Crystal & Space group & System & Theory & Shortest B-Si distance [Å] & Shortest B-Ti distance [Å] & Distance of B from the nearest ideal Si site (a vacated one) [Å] \\
\hline
pentatitanium trisilicide (Ti$_5$Si$_3$) & P6$_3$/mcm, #193 & B trapped at a vacancy of Ti, energetically preferred inequivalent Ti site, B next to 1 Si and 8 Ti, with an Si_Ti antisite formed by one displaced Si & r2SCAN & 2.24 & 2.36 & 0.14 \\